cubic antiperovskite Ca3GeO (Pm-3m) (at 2 GPa) was studied in SOGGA11 (remark: doubtful), where its lowest optical phonon at the zone centre (negative if imaginary) equals 113.7 cm⁻¹.

Within DFT-r2SCAN, AlGa2InSb2As2 (Cm) (uniaxial strain ∥ [001]: -3%) is found to have a lowest optical phonon at the zone centre (negative if imaginary) of 48.68 cm⁻¹.

PdMnFe2 (Cmmm) was studied in DFT-PBEsol (remark: not the ground state), where its lowest optical phonon at the zone centre (negative if imaginary) equals 104.2 cm⁻¹.

Within DFT-r2SCAN, SrSb2SnO6 (R3) (uniaxial strain ∥ [0001]: +1.5%) (remark: doubtful) is found to have a lowest optical phonon at the zone centre (negative if imaginary) of 44.97 cm⁻¹, a mean electronic relative permittivity of 3.518, a long-wavelength refractive index (mean over directions) of 1.876 and a birefringence (extraordinary less ordinary index) of -0.040.